Computed values

cubic BaMgNiH₄ (space group P2₁3) | r2SCAN | incompressibility 50 GPa